Simulation summary

The nearest metal to an H on metal at an O vacancy holding one H (charge +1) in amorphous InGaZnO4 of low density (5.24 g/cm³) was studied in LAK ΔSCF on r²SCAN geometries (remark: not checked against measurements; a learned potential made the glass; some sites aren't minima in HSE06; some sites include a lasting rearrangement of the glass), where its 1σ spread of the Ga 2p core-level binding-energy shift over 13 sites where that atom is Ga equals 0.24 eV and its 1σ spread of the Zn 2p core-level binding-energy shift over 7 sites where that atom is Zn equals 0.30 eV.